Computed values

| compound | space group | functional | c33 [GPa] | c44 [GPa] | c66 [GPa] |
|---|---|---|---|---|---|
| tetragonal LaNiO2 | P4/mmm | MS2 | 244 | 50.4 | 90.5 |
| zinc-blende AlP | F-43m | DFT-HSE06 | 137 | 65.8 | 65.8 |